First-principles data

CaCr₂Al₁₀(2 1 0) (No. 129), top layer Al (out of 4 Al), then Cr (out of CrAl), Al (out of CrAl), 3 Al (out of 4 Al) and 2 Al by DFT (r2SCAN) → outer atoms move out from slab middle (Al) -0.23 Å